titanium copper hydride (Ti2CuH2) (space group No. 139) / PBEsol / C33 169.6 GPa / C44 46.51 GPa / polycrystalline Poisson's ratio ν (Hill average) 0.415